{"compound": "Sr2CaSnN", "space_group": "P4/mmm", "method": "r2SCAN+rVV10", "CIELAB lightness L*": 54, "colour parameter a*": 9, "CIELAB yellow-blue coordinate b*": -7, "C* (CIELAB color)": 12}
{"compound": "SrFeAl3", "space_group": "Pm-3m", "method": "DFT-r2SCAN", "absorption cross section per particle volume (C_abs/V) for a small sphere immersed in water, 400 to 700 nm [μm²/μm³]": 8.7, "absorption cross section per particle volume (C_abs/V) for a small sphere immersed in water, 700 to 1350 nm [μm²/μm³]": 2.7}
{"compound": "Mg2Rh5SnB2", "space_group": "P4/mbm", "method": "DFT-r2SCAN", "formation enthalpy [eV per atom]": -0.6}
{"compound": "MgZrAu2", "space_group": "Fm-3m", "method": "DFT-r2SCAN", "spectral position of the reflectivity minimum [nm]": 410, "reflectivity at the dip wavelength [%]": 34}
{"compound": "Zr3FeCo8", "space_group": "R3m", "method": "DFT-r2SCAN", "density of states at the Fermi level [per eV per atom]": 0.67}
{"compound": "K3Cd2Cl7", "space_group": "I4/mmm", "method": "r2SCAN+rVV10 shifted to the HSE06 gap", "E_onset (direct absorption, α = 1/μm) [eV]": 4.56, "calculated onset–gap separation (E_onset − E_gap) [eV]": 0.61, "E_onset (direct absorption, α = 10/μm) [eV]": 6.07, "α_dir(589 nm) [per μm]": 0.00, "ideal PCE at 0.5 μm absorber thickness (direct transitions only) [%]": 0.0}
{"compound": "VMoCoPt", "space_group": "Pmmm", "method": "DFT-r2SCAN", "spectral position of the reflectivity minimum [nm]": 610, "reflectivity at the dip wavelength [%]": 62}
{"compound": "YScPd2Ga2", "space_group": "P-3m1", "method": "DFT-r2SCAN", "occupation n_4d per Y atom": 1.9, "yttrium 4d band centre (filled states only, Fermi level at zero) [eV]": -2.31, "occupation n_3d per Sc atom": 1.8, "scandium 3d band centre (filled states only, Fermi level at zero) [eV]": -2.08, "occupation n_4d per Pd atom": 9.2, "palladium 4d band centre (filled states only, Fermi level at zero) [eV]": -3.46}
{"compound": "C13H11N3O", "space_group": "P-1", "method": "r2SCAN+rVV10 shifted to the HSE06 gap", "real part of the refractive index at 589 nm with the electric field 20° off the b axis": 1.69, "refractive index at 589 nm in a direction 40° from the a axis": 1.88, "refractive index at 589 nm at 20° to the c axis": 2.05}
{"compound": "CsCl-type RuAl", "method": "DFT-r2SCAN", "ħω_p (intraband, unscreened) [eV]": 8.02, "plasmonic FOM (−Re ε/Im ε) at 633 nm": 1.7, "opaque-surface solar absorptance α_sol [%]": 30, "luminous transmittance of a 10 nm thick film [%]": 67, "average interband ε₂ between 800 and 2500 nm": 2.4}
{"compound": "Fe6Zn2Ga", "space_group": "C2/m", "method": "DFT-r2SCAN", "Ga NQCC (absolute value) [MHz]": 17.0, "highest zero-field quadrupole resonance frequency of the Ga nuclei [MHz]": 8.51}
{"compound": "Ti4Co5Ga", "space_group": "P4/mmm", "method": "DFT-r2SCAN", "density of states at the Fermi level [per eV per atom]": 0.47}
{"compound": "C13H9CoN5O5", "space_group": "C2/c", "method": "r2SCAN+rVV10", "occupation n_2p per N atom": 3.0, "N 2p-band center vs. VBM (occupied states) [eV]": -6.47, "occupation n_1s per H atom": 0.7, "H 1s-band center vs. VBM (occupied states) [eV]": -7.44}
{"compound": "ordered Hf2.5Ti0.5In2", "space_group": "P4/mmm", "method": "DFT-r2SCAN", "K_0 [GPa]": 107}
{"compound": "NaSeO2Cl", "space_group": "P21/m", "method": "DFT-r2SCAN", "hole effective mass along b [m_0]": 2.2, "effective hole mass along a direction tilted 5° from the normal to the a–b plane [m_0]": 5.2, "hole eff. mass (5° from a) [m_0]": 10}
{"compound": "Ni2CuSi4", "space_group": "R-3m", "method": "DFT-r2SCAN", "occupation n_3d per Ni atom": 8.9, "nickel 3d band centre (filled states only, Fermi level at zero) [eV]": -3.39, "occupation n_3d per Cu atom": 9.7, "copper 3d band centre (filled states only, Fermi level at zero) [eV]": -3.62, "occupation n_3p per Si atom": 2.9, "silicon 3p band centre (filled states only, Fermi level at zero) [eV]": -4.49}
{"compound": "NbMnPd6", "space_group": "P4/mmm", "method": "DFT-r2SCAN", "remark": "metallic, and in good metals electrons carry most of the heat", "Pugh ratio (K/G)": 2.21, "speed of sound (longitudinal) [km s⁻¹]": 5.26, "shear wave velocity [km s⁻¹]": 2.79, "average acoustic velocity [km s⁻¹]": 3.12, "T_D [K]": 376, "minimum lattice thermal conductivity [W/(m K)]": 0.99}
{"compound": "alpha-SnF2", "method": "DFT-r2SCAN", "elastic stiffness C44 [GPa]": 18.8, "elastic stiffness C55 [GPa]": 23.1, "elastic stiffness C66 [GPa]": 16.5, "elastic stiffness C15 [GPa]": 3.2, "elastic stiffness C25 [GPa]": 5.2, "elastic stiffness C35 [GPa]": -5.0}
{"compound": "Sr5Pd2Ag2", "space_group": "Cmce", "method": "DFT-r2SCAN", "(ρλ)_max (worst transport axis) [×10⁻¹⁶ Ω m²]": 34.7}
{"compound": "Sr2NiPt4Sn3", "space_group": "P-4m2", "method": "DFT-r2SCAN", "density of states at the Fermi level [per eV per atom]": 0.50}
{"compound": "La4IrPTe2", "space_group": "P2/m", "method": "r2SCAN+rVV10", "volumetric mass density [g/cm³]": 7.02}
{"compound": "La2FeCo3", "space_group": "Cmcm", "method": "DFT-r2SCAN", "orbital-resolved DOS at E_F for La 5d (eV⁻¹ per La atom)": 0.39, "orbital-resolved DOS at E_F for La 4f (eV⁻¹ per La atom)": 0.083, "orbital-resolved DOS at E_F for Co 3d (eV⁻¹ per Co atom)": 0.63, "orbital-resolved DOS at E_F for Fe 3d (eV⁻¹ per Fe atom)": 0.49}
{"compound": "Rb2MgTlSb2", "space_group": "Ibam", "method": "r2SCAN+rVV10", "mean atoms-in-molecules (AIM) basin volume for Rb [Å³]": 31.9, "mean atoms-in-molecules (AIM) basin volume for Mg [Å³]": 8.4, "mean atoms-in-molecules (AIM) basin volume for Tl [Å³]": 30.3, "mean atoms-in-molecules (AIM) basin volume for Sb [Å³]": 55.7}
{"compound": "Rb3GdV2O8", "space_group": "P-3m1", "method": "DFT-r2SCAN", "⟨μ_spin(Gd)⟩ including induced moments [μB]": 7}